Calculated properties

| Formula | Symmetry | Method | Magnetic moment per atom [μB/atom] |
|---|---|---|---|
| Ca5MnP4 | Cm | r2SCAN meta-GGA | 0.00 |
| Li2PbUSe4 | P2/m | r2SCAN meta-GGA | 0.00 |
| CuNi | #62 | r2SCAN meta-GGA | 0.23 |
| Al₅Fe₆Mo | #71 | r2SCAN meta-GGA | 0.00 |
| PaRb₃Te₆V₂ | #12 | r2SCAN+rVV10 | 0.50 |
| Cl₈Co₂CsPu | #155 | r2SCAN+U | 0.08 |
| Ba₂CoNPd | #123 | r2SCAN meta-GGA | 0.00 |
| MnSc3Hf3N8 | R-3m | r2SCAN meta-GGA | 0.00 |
| C₂₆H₂₆Br₂CuN₆O₂S₂ | #2 | r2SCAN+rVV10 | 0.02 |
| Co₅Rh | #12 | r2SCAN meta-GGA | 1.79 |
| Br₈Sn₃V | #166 | r2SCAN+U+rVV10 | 0.00 |
| Pd₄VZn | #123 | r2SCAN meta-GGA | 0.00 |
| CuSO4·H2O | P-1 | r2SCAN+U | 0.00 |
| Ag₃AlLa₃ | #12 | r2SCAN meta-GGA | 0.11 |
| AgBaCd₂F₈ | #2 | r2SCAN meta-GGA | 0.00 |
| Cr₃Rh₆Ru | #11 | r2SCAN meta-GGA | 0.00 |